{"compound": "Ni3Mg2O8", "space_group": "No. 166", "method": "r2SCAN+U", "formation energy from the elements [eV per atom]": -1.49}
{"compound": "Y3ZrO", "space_group": "Pm-3m", "system": "(221) surface", "method": "r2SCAN", "surface energy [J/m^2]": 1.29}
{"compound": "SnGaInMgN4", "space_group": "No. 7", "method": "r2SCANh", "calculated bandgap energy [eV]": 1.95}
{"compound": "TiMgLi2O4", "space_group": "No. 7", "method": "r2SCAN", "volume per atom [Å3/atom]": 11.2}
{"compound": "Sr3Zr2TiB6O18", "space_group": "No. 2", "method": "r2SCAN", "shear modulus G [GPa]": 50, "modulus of elasticity in tension [GPa]": 130}
{"compound": "TiPt2O6", "space_group": "No. 62", "method": "r2SCAN+U, Reuss's bound at 300 K", "bulk modulus at 300 K (Reuss average, r2SCAN+U) [GPa]": 103.3}
{"compound": "TiScN2", "space_group": "No. 227", "system": "spin-orbit: if heavy", "method": "r2SCAN", "minimum over directions of the phonon-limited resistivity ρ at 300 K (r2SCAN, with SOC correction if any) [micro-ohm cm]": 18.44, "resistivity along the most resistive direction divided by that along the least resistive (r²SCAN, any spin-orbit correction included)": 1.00, "phonon contribution to the resistivity at 77 K from Ziman's formula with the r2SCAN functional and any spin-orbit coupling (SOC) correction [micro-ohm cm]": 0.89, "r2SCAN phonon-limited temperature coefficient of resistivity α at 300 K with any correction for spin-orbit coupling [% per K]": 0.490, "Drude relaxation time at 300 K (r2SCAN, with any spin-orbit correction) [fs]": 10.7, "ħω_p (r2SCAN, incl. any SOC correction) [eV]": 4.99}
{"compound": "MoNaIO6", "space_group": "No. 18", "system": "wavelength: 1064", "method": "at 1064 nm, r2SCAN carried to HSE06's gap by Miller's rule", "maximum phase-matched d_eff at 1064 nm [pm/V]": 4.04, "squared phase-matched non-linear coefficient over refractive index cubed at 1064 nm [pm²/V²]": 2.16, "orientationally averaged second-order non-linear coefficient d for a 1064 nm pump [pm/V]": 3.43, "maximum second-order NLO coefficient d with the second harmonic co-polarized with the 1064 nm pump [pm/V]": 4.69}
{"compound": "In3GaS4", "space_group": "Pm", "method": "r2SCAN+rVV10", "magnetic moment [μB/atom]": 0.00}
{"compound": "trigonal Mg3As2", "method": "r2SCAN+rVV10", "K0 [GPa]": 60}
{"compound": "ScSbO4", "space_group": "I41md", "method": "r2SCAN", "formation energy from the elements [eV per atom]": -2.53}
{"compound": "TaC", "space_group": "No. 194", "method": "r2SCAN", "lowest plasma frequency ωp along any direction [eV]": 3.20, "maximum directional plasma frequency ωp,max [eV]": 4.24, "plasma frequency ωp along a [eV]": 4.24, "b-axis plasma energy ħω_p [eV]": 4.24, "ωp,c [eV]": 3.20, "Fermi velocity (RMS average) [10⁵ m/s]": 5.86}
{"compound": "RuBr2", "space_group": "P-3m1", "method": "rev-vdW-DF2", "volume per atom [Å3/atom]": 22.9}
{"compound": "W3Zn2O8", "space_group": "No. 186", "method": "HSE06", "calculated lowest direct bandgap [eV]": 3.12, "calculated band gap including spin-orbit coupling [eV]": 2.97, "mass per unit volume [g/cc]": 9.33, "energy relative to the most stable decomposition products [meV per atom]": -23}
{"compound": "Li2PtS2", "space_group": "Immm", "method": "r2SCAN+rVV10", "magnetic moment [μB/atom]": 0.00}
{"compound": "TiMgN2", "space_group": "No. 227", "method": "r2SCAN", "formation energy from the elements [eV per atom]": -1.58}
{"compound": "GaCo6W", "space_group": "No. 225", "method": "r2SCAN", "mass per unit volume [g/cc]": 10.93, "energy relative to the most stable decomposition products [meV per atom]": 182, "cohesive energy per atom [eV per atom]": 4.76, "density of states at the Fermi energy [per eV per atom]": 0.52}
{"compound": "MgB4", "space_group": "P6/mmm", "method": "r2SCAN+rVV10", "formation energy from the elements [eV per atom]": 0.13, "expt.": "MgB4 (Pnma): formation enthalpy = -25.1 kcal/mol (298 K, high-temperature equilibrium)"}
{"compound": "PClF4", "space_group": "Cmcm", "method": "the Bethe-Salpeter equation for an X-ray absorption spectrum (on r2SCAN's bands)", "X-ray absorption cross section at the first maximum of the phosphorus K edge from the Bethe–Salpeter equation [Mb]": 0.74}
{"compound": "ordered Cd0.75Zn0.25S", "space_group": "No. 121", "system": "carriers: electrons, level: amset, length: 16, thickness: 5, oxide: 1, gates: 2, supply: 0.7, off: -8", "method": "DEVSIM, from AMSET on r2SCAN's bands", "nFET on-current Ion [μA/μm]": 1161}
{"compound": "BiCuSr2", "space_group": "No. 225", "system": "temperature: 300, carriers: electrons, doping: 19", "method": "strained cells' stresses (r2SCAN+rVV10)", "longitudinal elastic modulus (AMSET input) [GPa]": 65}
{"compound": "Nb3TeBr3Cl4", "space_group": "P3m1", "method": "DD-r2SCANH with spin-orbit coupling", "offset of the lowest direct gap above the band gap computed with DD-r²SCANH [eV]": 0.00}
{"compound": "In2Cd3Si2P4S4", "space_group": "No. 81", "method": "r2SCAN", "mass per unit volume [g/cc]": 4.12, "energy relative to the most stable decomposition products [meV per atom]": 21, "cohesive energy per atom [eV per atom]": 3.38}
{"compound": "Sc26ZnN27", "space_group": "No. 225", "method": "r2SCAN", "K0 [GPa]": 212}